Calculated properties

crystal & system & functional & remark & apparent activation barrier, referenced to the gas-phase reactant [eV] \\
\hline
reaction Ru(Me-amd)2(CO)2* → Ru(Me-amd)2(CO)* + CO* on Ru(0001) precovered with 23.9 B per nm² & 1.59 nm² cell, Me-amd: N,N'-dimethylacetamidinate & r2SCAN+rVV10//rev-vdW-DF2 & the same calculation in rev-vdW-DF2 missed its lab check on clean surfaces' barriers; the barrier may be too high, as the path starts above the reactants' lowest state; the surface itself rearranges; the search may have missed a lower arrangement of the layer & 0.07 \\